Computed values

crystal; space group; case; method; remark; three-axis-averaged transverse orbital Δρ/ρ(0) at Bℓ = 100 T nm (ℓ the mean free path) [%]; three-axis-averaged transverse orbital Δρ/ρ(0) at Bℓ = 1000 T nm (ℓ the mean free path) [%]; relative resistivity change from orbital motion in a longitudinal magnetic field, averaged over three axes at Bℓ = 100 T nm [%]; relative resistivity change from orbital motion in a longitudinal magnetic field, averaged over three axes at Bℓ = 1000 T nm [%]
barium silver arsenide (BaAg2As2); I4/mmm, #139; r2SCAN-relaxed structure; PBEsol + Boltzmann transport with a constant mean free path; not checked against measurements; 2.4; 58; 0.81; 8.6
Au2Be; I4/mmm; r2SCAN structure; r²SCAN+SOC + Boltzmann transport with a constant mean free path; not checked against measurements; 1.1; 29; 0.45; 9.1